First-principles data

Be2SnSiP4 [I-4]
functional: DFT-r2SCAN
E$_{form}$: -0.36 eV atom⁻¹